Simulation summary

zinc-blende BP [F-43m], neutral P vacancy, 54-atom cell by PBEsol (remark: doubtful) → net spin moment of the cell 0.106 μB, largest spin moment on one atom 0.004 μB
Ge3Si3N8 [Pm], neutral N vacancy (site 5 of 8), 28-atom cell by HSE06 (remark: doubtful) → net spin moment of the cell 0.012 μB, largest spin moment on one atom 0.001 μB
monoclinic GeSSe [C2], Ga_Ge defect, substitution level 1/12 by r²SCANh (remark: doubtful) → net spin moment of the cell 0.000 μB, largest spin moment on one atom 0.000 μB
Cs2BiSbO4 [C2], N substituting for O (next to 1 Sb), 12.5% N by rSCAN → net spin moment of the cell 1 μB, largest spin moment on one atom 0.353 μB
rhombohedral MnSe (manganese selenide) [R-3m], Sb_Se defect, substitution level 1/14 by rSCAN (remark: doubtful) → net spin moment of the cell 0.002 μB, largest spin moment on one atom 4.280 μB
monoclinic Mg3AsSb [Pm], Sn_As defect, substitution level 1/6 by PBEsol (remark: doubtful) → net spin moment of the cell 0.332 μB, largest spin moment on one atom 0.075 μB
rhombohedral YGaO3 [R32], neutral V_Ga defect, 40-site supercell by r²SCAN → net spin moment of the cell 3 μB, largest spin moment on one atom 0.474 μB
c-boron nitride, Si_N defect, substitution level 1/27 by r²SCAN+D4 (remark: doubtful) → net spin moment of the cell 0.999 μB
CdZnS2 [P-4m2], Bi substituting for Cd, under -1.5% of biaxial strain in the (001) plane, 1 in 8 by PBE (remark: doubtful) → net spin moment of the cell 0.924 μB
rhombohedral LaBi2FeO6 [R3], neutral Fe_Bi defect (site 1 of 2), 30-site supercell by PBEsol → net spin moment of the cell 20 μB, largest spin moment on one atom 3.941 μB
tetragonal W3MoO12 [P4], Nb_W defect (site 1 of 3), substitution level 1/6 by PBEsol (remark: doubtful: the moment doesn't fit the electron count, so bands are partly filled on this k-mesh) → net spin moment of the cell 0.526 μB, largest spin moment on one atom 0.054 μB
trigonal GaAlB4N6 [P3m1], Si_B defect (site 3 of 4), dopant: Si, 6.25% by PBE → net spin moment of the cell 1 μB, largest spin moment on one atom 0.066 μB
GaS, neutral Ga-on-S antisite in a sheet, 36-atom cell by PBE → net spin moment of the cell 1 μB, largest spin moment on one atom 0.127 μB
tetragonal CuAlCr4S8 [I-4m2], Cd_Cr defect, substitution level 1/8 by PBE → net spin moment of the cell 20 μB, largest spin moment on one atom 2.667 μB
InGa3S4 [P3m1], neutral Ga vacancy (site 2 of 3), 32-atom cell by r²SCAN+D3(BJ) → net spin moment of the cell 1 μB, largest spin moment on one atom 0.093 μB
Ga5Al3N8 [P3m1], Mn substituting for Al (site 1 of 3), 11.1% Mn by PBEsol → net spin moment of the cell 3.995 μB, largest spin moment on one atom 3.406 μB
Y2GaAlO6 [R3], Hf substituting for Y (site 1 of 2), 1 in 8 by mBJ → net spin moment of the cell 1 μB, largest spin moment on one atom 0.370 μB
Al5GaN6 [P31m], Zn substituting for Al (site 2 of 2), 6.67% Zn by optB88-vdW → net spin moment of the cell 0.927 μB, largest spin moment on one atom 0.120 μB
calcite-type ScBO3 [R-3c], N substituting for O, 16.7% N by PBE → net spin moment of the cell 1 μB, largest spin moment on one atom 0.531 μB
In2Ga4SeS5, Ge_Ga defect (site 1 of 4) in a sheet, substitution level 1/12 by PBE (remark: doubtful) → net spin moment of the cell 0.500 μB, largest spin moment on one atom 0.070 μB
wurtzite aluminum nitride [P63mc], neutral V_Al defect, 36-site supercell by PBE → net spin moment of the cell 3.001 μB, largest spin moment on one atom 0.417 μB
zinc-blende gallium arsenide [F-43m], neutral As_i defect, 32-site supercell by RPBE (remark: doubtful) → net spin moment of the cell 0.926 μB
orthorhombic Y2PF3 [Cmmm], Si_P defect, substitution level 1/4 by vdW-DF-C09 → net spin moment of the cell 1 μB, largest spin moment on one atom 0.687 μB
trigonal LiAlS2 (lithium aluminum disulfide) [P3m1], neutral Al_S defect (next to 3 Al and 1 Li), 36-site supercell by PBE+D3 → net spin moment of the cell 1 μB, largest spin moment on one atom 0.364 μB